compound, space group, case, functional, remark, result
Na₂CdGeO₄, I4̄, -, r2SCAN meta-GGA, -, cell volume per atom 14.5 A^3/atom
Mg2Rh5AlB2, P4/mbm, -, PET-OMAD-S (machine-learned potential), -, elastic stiffness constant C44 91.72 GPa; VRH Poisson's ratio 0.280
Zn₆S₅Se, C2, "(100) face, 5.7 Å slab", DFT-LDA, -, valence band maximum below the vacuum level 5.95 eV
Sc₄C₂SbP, P6̄m2, -, DFT-LDA, -, DOS near EF (about ±0.4 eV) 0.261 states/eV per atom
GaAl3SbPAs2, Amm2, -, DFT (PBEsol), -, formation energy -0.33 eV atom⁻¹
NbPd₁₂Al₃, P4/mmm, -, vdW-DF-C09, doubtful: it includes the strain energy of another functional's geometry, formation energy -0.61 eV atom⁻¹
hafnium germanate, I4₁/a, "Li dopant on a Ge site (LiGe), 1 of 8 replaced", r2SCAN+rVV10, -, total magnetic moment per cell 3 μ_B; largest local spin magnetic moment μ_spin 0.518 μ_B
Ta₃W₂Mo, P2/m, "(100) face, 5.6 Å slab", DFT (PBEsol), -, calculated band-gap energy 0.00 eV
LaY₃Ni₁₄, R3m, -, r2SCAN+rVV10, doubtful: it includes the strain energy of another functional's geometry, formation energy -0.31 eV atom⁻¹
SrNiSn₃, I4mm, "K dopant on a Sr site (KSr), 1 of 5 replaced", r2SCAN+SOC, -, DOS near EF (about ±0.4 eV) 0.354 states/eV per atom
AuSnSb, P3m1, -, TM, -, DOS near EF (about ±0.4 eV) 0.529 states/eV per atom
L12 PdCu3, Pm-3m, "Ag substituting for Pd, 1 in 8", MACE-MPA-0 (machine-learned potential), -, ΔE_sub 0.74 eV